* Cu$_2$PtLa [R3m]: PET-OMat-S (machine-learned potential) formation energy -0.51 eV/atom